Calculated properties

A (110)-oriented surface of triclinic LiC$_2$HO$_2$ (space group P$\bar{1}$) (8.9 Å film) was studied in HSE06, where its surface energy equals 0.2 J/m².
A (100)-oriented surface of RhMoZr6 (space group I4/mmm, No. 139) (9.3 Å thick layer) was studied in PET-OMAD-S (machine-learned potential), where its surface energy equals 1.6 J/m².
A (010)-oriented surface of monoclinic HgSeTe$_4$Zn$_4$ (space group Cm) (6.4 Å film) was studied in PET-MAD-S 1.6 (machine-learned potential), where its surface energy equals 0.3 J/m².
A (001)-oriented surface of tetragonal gallium(II) oxide (GaO) (space group P4$_1$2$_1$2) (6.7 Å film) was studied in vdW-DF (remark: doubtful: it includes the strain energy of another functional's geometry), where its surface energy equals 1.3 J/m².
Within LDA, a (100)-oriented surface of tetragonal AgCaPdSi$_2$ (space group I$\bar{4}$m2) (4.2 Å film) (remark: doubtful: it includes the strain energy of another functional's geometry) is found to have a surface energy of 1.3 J/m².
Within PET-OMat-S (machine-learned potential), the (11-20) surface of Ti4C2GeSn (space group P-6m2, hexagonal) (4.7 Å thick layer) is found to have a surface energy of 2.0 J/m².
Within LDA, a (001)-oriented surface of monoclinic Co$_3$Fe$_2$Pt$_4$ (space group C2/m) (15.0 Å film) (remark: doubtful: it includes the strain energy of another functional's geometry) is found to have a surface energy of 3.2 J/m².
Within PBEsol, a (110)-oriented surface of orthorhombic Cu$_2$GeHgSe$_2$Te$_2$ (space group Fmm2) (14.9 Å film) is found to have a surface energy of 0.4 J/m².
Within PBEsol, a (110)-oriented surface of tetragonal FeInTi$_2$ (space group P4/mmm) (8.2 Å film) is found to have a surface energy of 1.7 J/m².
The (10-10) surface of Sc3Pd2Al3Si (space group P-62m) (18.4 Å film) was studied in WC (remark: doubtful: it includes the strain energy of another functional's geometry), where its surface energy equals 1.7 J/m².
The (001) surface of Ag5Se4 (space group I4/m) (8.6 Å film) was studied in HSE06 (remark: doubtful: it includes the strain energy of another functional's geometry), where its surface energy equals 0.1 J/m².
Within LDA, a (100)-oriented surface of tetragonal CSi$_7$ (space group I$\bar{4}$2m) (7.8 Å film) (remark: doubtful: it includes the strain energy of another functional's geometry) is found to have a surface energy of 1.8 J/m².